Task: estimate the HSE result for an O vacancy with 2 N in place of 2 O beside it near the interface of amorphous HfO2 on amorphous InGaZn4O7 (0.6 Å into the amorphous InGaZn4O7 from interface 1) (remark: one site in one model; shallow levels aren't counted; involves a charge at which two N have bonded as N2 or its anion; the defect moves or rebonds away from this site; includes a wider rearrangement of the stack; a more oxidized form may be more stable).
Answer: lowest-formation-energy charge state with the Fermi level at the valence band edge of amorphous InGaZn$_{4}$O$_{7}$ 6 e

Q: What does RPBE ΔSCF on r²SCAN+rVV10 geometries give for a surface Ta atom (bonded to 5 N, and to N of the adsorbate; 0.5 Å below the adsorbate-free surface's top heavy atom; one of 3 alike) beside intact adsorbed ZrCp(NMe2)3 on distorted cubic TaN(100) without adsorbates (surface coverage 0.65 nm⁻²) (remark: its lab check passed, but had no case like this; the thin slab distorts; the surface is metastable, as it has a lower form; the slab is probably too thin, so it may be 0.4 eV off)?
A: The Ta 4f7/2 binding energy shift relative to the substrate peak is -0.13 eV.

Task: estimate the ωB97X-D3(BJ) result for the product complex of the gas-phase protolysis MnCp2 + HBr → MnCpBr + CpH (sextet) (remark: a ground state's spin is unsure).
Answer: S − S(separated reactants) at 298 K and 1 bar -128.0 J/(mol K)

Task: estimate the r²SCAN+rVV10 result for the band of the torsion of CH3 bonded to C (mixed with the Hf-N stretch of N bonded to two C and Hf; one mode per cell) at the reacting site after the step (O)2Hf(NEtMe)2* + H2O → (O)2Hf(NEtMe)(OH)* + HNEtMe (earlier: Hf(NEtMe)4 binds at O-H and loses NEtMe as HNEtMe, then the grafted group loses NEtMe as HNEtMe to another O-H) on amorphous SiO2 with 4.1 OH per nm² (1.5 nm² cell) (remark: such values missed their lab check in r2SCAN+rVV10; one small patch, and a learned potential made the glass; the product may have lower forms).
Answer: ω$_{harm}$ 302 cm⁻¹

Task: estimate the r²SCAN result for Cr substituting for Pt at the unstable stacking fault for 1/6[11$\bar{2}$] slip on (111) in platinum (Pt) [Fm$\bar{3}$m] (remark: this method probably overstates the magnetism).
Answer: chromium Bader net charge at the nearest site to the fault plane 1.20 e, distance between chromium and its closest atom, for Cr on the site nearest the fault plane 2.74 Å, chromium Bader net charge away from the fault (bulk-like site) 1.22 e, nearest-neighbor distance of Cr far from the fault 2.743 Å and defect relaxation volume away from the fault, in the bulk-like region -1.8 Å^3

Task: estimate the PBEsol on HSE06 geometries result for a F–Hf defect pair ($\mathrm{F_{O}}$–$\mathrm{Hf_{Al}}$) in sapphire (alumina) (charge -1, spin 1/2, about C1 symmetry, nucleus: Hf with 5 O at 2.05 to 2.37 Å and 1 F at 2.11 Å, part of the defect and with the most spin).
Answer: Voronoi atomic spin population ρ 0.471 electrons

Task: estimate the r²SCAN+rVV10//rev-vdW-DF2 result for the reaction Ti(CH3CH(CH3)O)3(CH3C(CH3)O)* → Ti(CH3CH(CH3)O)3* + CH3C(CH3)O* on Si/Ti-terminated C54-TiSi2(131) (axes a < b < c) (remark: this method puts whole depositions too far uphill).
Answer: Δ$_{r}$E for separately adsorbed species -1.16 eV

Task: estimate the HSE06 on r²SCAN geometries result for an O atom (bonded to 1 In and 2 Ga; 3.65 Å from the defect) at an O vacancy (charge 0; the missing O was bonded to 1 In and 2 Zn; nearest metals Zn at 1.7 Å, Zn at 1.8 Å, In at 1.8 Å, In at 3.2 Å and Ga at 3.5 Å) in amorphous phase of In-Ga-Zn-O with 3:1:2 cation stoichiometry (remark: such values missed their lab check; a learned potential made the glass).
Answer: C_Q (e²qQ/h) of ¹⁷O 4.80 MHz